At the r²SCAN+rVV10 level, substitutional potassium on the aluminum site in ordered AlSb₀.₇₅As₀.₂₅ (space group P-43m) (ordered alloy) shows a distance from the K atom to its nearest neighbour, As (charge +1) of 3.07 Å, a displacement of the K atom from the lattice site (charge +1) of 1.20 Å, a distance from the K atom to its nearest neighbour, As (charge -1) of 2.93 Å, a displacement of the K atom from the lattice site (charge -1) of 1.06 Å, a distance from the K atom to its nearest neighbour, As (charge -2) of 2.93 Å and a displacement of the K atom from the lattice site (charge -2) of 0.91 Å.